First-principles data

formula	space group	system	method	near-Fermi-level density of states (DOS, window half-width ≈ 0.4 eV) [states/eV per atom]
MgLa2Zn3In4	P-4m2	neutral Zn-on-In antisite (site 1 of 3), 30-atom cell	HISS	0.283